First-principles data

Compound & System & Functional & Remark & C_Q(²H) [MHz] & Quadrupolar asymmetry \\
\hline
melt-quenched amorphous InGaZnO$_4$ (quench rate 270 K/ps) & H atom (of a hydroxyl; nearest O at 0.977 and 1.81 Å; its O has Zn at 2.15 Å (which has 3 O), In at 2.18 Å (6 O), In at 2.37 Å (5 O)) at interstitial H (charge -1; as a hydroxyl; nearest metals Ga at 2.4 Å, In at 2.5 Å, Zn at 2.5 Å, In at 2.8 Å and In at 2.8 Å) & r2SCAN meta-GGA & such values missed their lab check, which had only other elements; a learned potential made the glass; metals trap two of the electrons, and in HSE06 such forms are almost never as stable as charge +1; includes a lasting rearrangement of the glass & 0.255 & 0.03 \\